DFT results

HfZrO4 (space group P21/m), (010) surface, 3.6 Å film / SevenNet-0+D3(BJ) (machine-learned potential) / surface energy 1.20 J/m2
KInS2 (11-20) (space group R-3m, No. 166), 7.9 Å thick / DFT-PBE / surface energy 0.14 J/m2
Ta2NbP3 (space group P-62m), (10-10) surface, 14.8 Å film / DFT-PBEsol / surface energy 2.83 J/m2
PdNiGe2 (1 0 0) (space group Pmn21, No. 31), 3.5 Å thick / DFT-r2SCAN / surface energy 1.15 J/m2
Ga3SbAs2 (space group P3m1), (11-20) surface, 4.2 Å film / PET-OMat-S+D3(BJ) (machine-learned potential) / surface energy 0.61 J/m2
ordered ZnS0.6Se0.4 (1 0 0) (space group C2, No. 5), 13.0 Å thick / PET-OMat-S (machine-learned potential) / surface energy 0.72 J/m2
Cd3SSe2 (1 0 0) (space group Imm2, No. 44), 8.6 Å thick / MACE-MPA-0 (machine-learned potential) / surface energy 0.27 J/m2
CrNiTe2 (0 1 0) (space group Imm2, No. 44), 17.1 Å thick / DFT-PBE / surface energy 0.66 J/m2
RuSeTe (space group Pmn21), (100) surface, 9.8 Å film / DFT-PBE / surface energy 1.06 J/m2
gupeiite (triiron silicide), (1 1 0) face, 7.9 Å thick / DFT-PBEsol / surface energy 2.60 J/m2
half-Heusler ScPdSb (1 1 0), 4.4 Å thick / WC (remark: doubtful: it includes the strain energy of another functional's geometry) / surface energy 1.34 J/m2
InGaAl2P4 (11-20) (space group R3m, No. 160), 9.8 Å thick / DFT-r2SCAN (remark: doubtful: it includes the strain energy of another functional's geometry) / surface energy 0.87 J/m2
In3P2Sb (space group Imm2), (100) surface, 8.7 Å film / PET-OMat-S (machine-learned potential) / surface energy 0.44 J/m2
ordered KCl0.6Br0.4 (1 0 0) (space group C2/m, No. 12), 19.9 Å thick / DFT-r2SCAN / surface energy 0.36 J/m2
RuNiSi4 (1 0 1) (space group P4/mmm, No. 123), 9.5 Å thick / DFT-PBEsol / surface energy 1.39 J/m2
K4ZnAs2 (space group R-3m), (11-20) surface, 14.2 Å film / RPBE (remark: doubtful: it includes the strain energy of another functional's geometry) / surface energy 0.25 J/m2
AgY (1 1 0) (space group Pm-3m, No. 221), 12.7 Å thick / DFT-PBEsol / surface energy 1.12 J/m2
Na2Au3 (1 0 0) (space group Immm, No. 71), 7.1 Å thick / PET-MAD-S 1.6 (machine-learned potential) / surface energy 0.69 J/m2
chalcopyrite-type CuPN2 (1 1 0), 9.3 Å thick / PBE+D4 (remark: doubtful: it includes the strain energy of another functional's geometry) / surface energy 1.91 J/m2
MoFe2B4 (0 0 1) (space group Immm, No. 71), 6.3 Å thick / SevenNet-l3i5 (machine-learned potential) / surface energy 2.43 J/m2
TaNbC2 (space group R-3m), (010) surface, 6.3 Å film / PET-OMat-S (machine-learned potential) / surface energy 2.85 J/m2
TaMoN2 (10-10) (space group P-3m1, No. 164), 5.0 Å thick / DFT-PBE / surface energy 1.83 J/m2
tricobalt tetraselenide (0 0 1) (space group C2/m, No. 12), 16.1 Å thick / PET-OMat-S (machine-learned potential) / surface energy 1.03 J/m2
C54 titanium digermanide (1 0 0) (space group Fddd, No. 70), 6.2 Å thick / PET-OMat-S (machine-learned potential) / surface energy 1.48 J/m2